At the optB88-vdW//r2SCAN+rVV10 level, the reaction PC4H11O3* → PC4H10O2* + HO* at a full inhibitor layer of butylphosphonic acid (bound by BuPO3H2 → PC4H10O3* + ½ H2; 5.4 per nm²) on bare W(110) (1.48 nm² cell) (remark: r2SCAN+rVV10 missed its lab check on layers' densities and losses; an unconfirmed saddle; other bonds change too) shows a highest energy barrier from a minimum lying on the path itself of 0.77 eV. According to HSE06-D3(BJ)//r2SCAN+rVV10, the reaction CHO2* + H* → H2 + CO2* at a full inhibitor layer of HCOOH (bound by HCOOH + OH* → CHO2* + H2O; 4.5 per nm²) on amorphous Al2O3 with 7.2 OH/nm² (in-plane cell area 1.11 nm²) (remark: r2SCAN+rVV10 missed its lab check on layers' densities and losses; one patch of a glass that a learned potential made; the slab has a lower form) has a highest energy barrier from a minimum lying on the path itself of 2.27 eV.